Within PBEsol, an interstitial Mn atom (Mn<sub>i</sub>) in diamond (C) (lowest-energy structure on the migration pathway) (remark: the same calculation in r2SCAN missed its lab check) is found to have a relaxation volume ΔV<sub>rel</sub> of the 0 charge state of 15.7 Å^3.

The reaction MoCp2H2 → MoH(C5H5)2* + H* (MoCp2H2 = bis(cyclopentadienyl)dihydridomolybdenum) on Mo native oxide, modeled as a-MoO<sub>3</sub> with 4.1 OH/nm² (supercell area 1.46 nm², p<sub>gas</sub> = 10 Pa) was studied in transition-state theory on rev-vdW-DF2//r2SCAN+rVV10 (remark: this method missed its lab check on sticking probabilities; one patch of a glass that a learned potential made; the path was followed in a higher electronic state; with estimated vibrations), where its activation energy of the reaction from the adsorbed state, from the local Arrhenius slope at 250 °C equals 0.84 eV, its common logarithm of the forward reaction rate coefficient (per second, from the adsorbed state) at 250 °C equals 5.7, its log10 of the rate constant of the reverse reaction in s⁻¹ at 250 °C equals 12.4 and its log10 of forward reaction events per site per second at 250 °C, disregarding the reverse reaction equals 4.1.